Calculated properties

Crystal; Symmetry; Case; Method; Remark; Result
Sc2S; P-3m1, trigonal; +2.4% [1-100] uniaxial strain; r2SCAN meta-GGA; -; softest optical mode frequency at q = 0 (negative if unstable) 177.2 cm⁻¹
Ca2AuPd; P4/mmm, tetragonal; -; HSE12s; -; volume 23.5 Å³/atom
Sr2RuH6; Fm-3m, cubic; (001) biaxial strain, ε∥ = +3%, ε⊥ = 0; mBEEF; -; theoretical smallest direct gap 2.866 eV
Zn2Hg2Se2STe; Pm; -; HSE06 hybrid DFT; -; volume 26.6 Å³/atom
CaHfO3; R-3, rhombohedral; -; DD-RSH-CAM; -; theoretical smallest direct gap 8.312 eV
LiAlSe2O8; C2/m, monoclinic; -; rMS-RPBEl; doubtful: it relaxed to a cell whose proportions differ from the given one's by over 8%; volume 13.5 Å³/atom
Zr3NbPd8; C2/m; -; r2SCAN meta-GGA; -; DOS near EF (about ±0.4 eV) 0.481 states/eV per atom
ScTlGeCl6; P312, trigonal; -; r2SCAN meta-GGA; -; hole effective mass (harmonic mean over directions) 2.781 m_0